Calculated properties

Within PET-OMat-S (machine-learned potential), PtFe<sub>2</sub>CoNi (P4mm) is found to have an atomic volume of 12.3 A^3/atom.
MoIrCo<sub>6</sub> (P4/mmm) was studied in DFT-LDA (remark: doubtful: the smearing may have much effect on the result), where its net magnetic moment μ equals 0.34 μ_B/atom.
NbNi<sub>2</sub>Al<sub>3</sub> (P4/mmm) was studied in SCAN, where its density of states N(E) averaged over approximately E<sub>F</sub> ± 0.2 eV equals 0.395 states/eV per atom.
Within HLE17, Ca<sub>2</sub>RuO<sub>4</sub> (I4/mmm) is found to have a density of states N(E) averaged over approximately E<sub>F</sub> ± 0.2 eV of 0.534 states/eV per atom.
Within WC, MgPb3Se4 (P-43m) is found to have an atomic volume of 35.4 A^3/atom.
MoPdSe<sub>4</sub> (P2<sub>1</sub>/c) was studied in mBEEF, where its formation enthalpy equals -0.17 eV atom⁻¹.
Hf<sub>2</sub>Zr<sub>2</sub>N<sub>3</sub> (R3m) (+1.6% uniaxial strain parallel to [0001]) was studied in r2SCAN meta-GGA, where its unit-cell parameter a equals 3.195 Å, its c-axis length equals 32.34 Å, its crystal density equals 10.13 g/cm^3, its mean nearest-neighbour distance equals 2.264 Å, its d<sub>min</sub>(N–first shell) equals 2.225 Å and its d<sub>max</sub> from N to its first coordination shell equals 2.310 Å.
Mn<sub>4</sub>Fe<sub>3</sub>Pd (Fmmm) was studied in DFT (PBEsol), where its atomic volume equals 11.5 A^3/atom.
Within rev-vdW-DF2, W<sub>3</sub>ZrS<sub>7</sub>Te (P3m1) (+0.8% equibiaxial strain in (0001)) is found to have an atomic volume of 20.0 A^3/atom.
TiZrVTe<sub>6</sub> (Cm) (-0.8% equibiaxial strain in (001)) was studied in r2SCAN+rVV10, where its unit-cell parameter a equals 14.75 Å, its lattice parameter b equals 3.783 Å, its c-axis length equals 9.463 Å, its crystal density equals 6.343 g/cm^3, its mean nearest-neighbour distance equals 2.775 Å and its d<sub>min</sub>(Zr–first shell) equals 2.841 Å.
Within DFT (PBEsol), TaCu2Al5 (I4/mmm) (at 6 GPa) is found to have a density of states N(E) averaged over approximately E<sub>F</sub> ± 0.2 eV of 0.366 states/eV per atom, a G<sub>VRH</sub> of 55.53 GPa, an isotropic Young's modulus in the Voigt–Reuss–Hill (VRH) scheme of 148.8 GPa, an elastic stiffness coefficient c<sub>11</sub> of 240.2 GPa, an elastic stiffness coefficient c<sub>12</sub> of 90.81 GPa and an elastic stiffness coefficient c<sub>13</sub> of 147.6 GPa.
WTl2OF5 (I4mm) was studied in DFT (PBEsol), where its formation enthalpy equals -2.10 eV atom⁻¹.
Within DFT (PBEsol), B<sub>3</sub>Al<sub>4</sub>As<sub>6</sub>Sb (Imm2) is found to have a formation enthalpy of -0.01 eV atom⁻¹.
Within HSE06 hybrid DFT, Zn5Cu (P4/mmm) (on the lattice of Ag5Cu) is found to have a density of states N(E) averaged over approximately E<sub>F</sub> ± 0.2 eV of 0.304 states/eV per atom.
Ti<sub>2</sub>Ni<sub>2</sub>SiGe (P2<sub>1</sub>/m) (at 8 gigapascals) was studied in r2SCAN meta-GGA, where its atomic volume equals 12.8 A^3/atom.
Within r2SCAN meta-GGA, LiAgAlInS<sub>4</sub> (I-4) is found to have a CBM effective mass of 0.30 m_0.
Ti<sub>3</sub>Cr<sub>3</sub>C<sub>4</sub> (P3m1) was studied in DFT (PBEsol), where its net magnetic moment μ equals 0.09 μ_B/atom.
ZrNi<sub>2</sub>Sb<sub>2</sub> (I4/mmm) was studied in DFT (PBEsol), where its wavenumber of the lowest-lying optical phonon at the Brillouin zone centre (negative if imaginary) equals 82.13 cm⁻¹, its reflectivity at 589 nm equals 50.89 %, its n at 589 nm equals 3.043, its 589 nm extinction coefficient equals 2.905, its n at 193 nm equals 1.635 and its 193 nm extinction coefficient equals 2.391.
Hf<sub>3</sub>Br<sub>2</sub>Cl<sub>4</sub> (P3m1) was studied in HSE06+D3 (remark: doubtful: two programs disagree under rev-vdW-DF2), where its c-axis length equals 20.68 Å.
C<sub>4</sub>H<sub>10</sub>O (P1) (at 3 gigapascals) was studied in rVV10, where its d<sub>max</sub> from C to its first coordination shell equals 1.104 Å.
Within DFT (PBEsol), Hf<sub>5</sub>C<sub>4</sub>O (Immm) is found to have a compression modulus of 242 GPa.
Rb2PdPtO4 (Amm2) was studied in r2SCAN meta-GGA, where its density of states N(E) averaged over approximately E<sub>F</sub> ± 0.2 eV equals 0.726 states/eV per atom.
CaCoPdGe<sub>2</sub> (I-4m2) was studied in r2SCAN meta-GGA, where its S-wave velocity of the polycrystalline material equals 2.680 km s⁻¹ and its Debye temperature from elastic constants equals 341.9 K.
C40 VSi<sub>2</sub> (P6<sub>2</sub>22) was studied in PBEsol+DMFT, where its maximum PM-phase persistent d-shell moment equals 0.232 μB, its largest equal-time local magnetic moment of any d shell equals 1.832 μB and its mass enhancement factor equals 1.219.
Ca<sub>2</sub>BiPO<sub>6</sub> (Cmc2<sub>1</sub>) was studied in HSE06 hybrid DFT, where its unit-cell parameter a equals 8.798 Å, its lattice parameter b equals 11.93 Å, its c-axis length equals 5.454 Å, its crystal density equals 4.827 g/cm^3 and its mean nearest-neighbour distance equals 1.880 Å.
SrHfN<sub>2</sub>O<sub>8</sub> (P-3) was studied in DFT-LDA (remark: doubtful), where its CBM effective mass equals 3.81 m_0.
Within MACE-MPA-0 (machine-learned potential), CuAl<sub>5</sub> (P-3m1) is found to have an elastic stiffness coefficient c<sub>44</sub> of 30.96 GPa, a polycrystalline Poisson's ratio ν (Hill average) of 0.352, an aggregate compressional wave velocity V<sub>P</sub> of 5.935 km s⁻¹, a S-wave velocity of the polycrystalline material of 2.837 km s⁻¹ and a Debye temperature from elastic constants of 380.1 K.
Within DFT (PBEsol), Ti<sub>3</sub>V<sub>2</sub>Hf<sub>3</sub> (Immm) (at 12 gigapascals) is found to have an atomic volume of 15.9 A^3/atom.
Within MACE-MPA-0 (machine-learned potential), Sc<sub>3</sub>TiN<sub>4</sub> (P2/c) is found to have a wavenumber of the lowest-lying optical phonon at the Brillouin zone centre (negative if imaginary) of 150.8 cm⁻¹.
Within SOGGA, Ti3Pd5 (P4/mmm) (+2.4% uniaxial strain along [100]) is found to have an atomic volume of 14.9 A^3/atom.
sanmartinite (ZnWO<sub>4</sub>) (-1% equibiaxial strain in (010)) was studied in DFT (PBEsol) (remark: doubtful), where its hole effective mass (harmonic mean over directions) equals 1.026 m_0.
MnPd2Ga (Fm-3m) was studied in OFR2, where its formation enthalpy equals -0.47 eV atom⁻¹. In experiments on MnPd2Ga (Fm-3m), the formation enthalpy is -218 kJ/mol (L21).